{"compound": "Si₂Ge≡Si• centre near the HfO2/SiO2/Si0.5Ge0.5(001) interface, Si0.5Ge0.5 pseudomorphically strained to Si", "system": "0.5 Å into the Si0.5Ge0.5 from interface 1, the upper (001) face of Si0.5Ge0.5 against SiO2, total charge 0, reaction: Si-H → bare Si + H in a nearby bond", "method": "RPBE + transition-state theory with a kT/h prefactor", "remark": "one path at one site in one model; the products have a lower arrangement; the same calculation in HSE06 missed its lab check", "log10 of the ZPE-corrected reverse rate constant in s⁻¹ at 125 °C": 7.6, "log10 of the ZPE-corrected reverse rate constant in s⁻¹ at 400 °C": 10.0}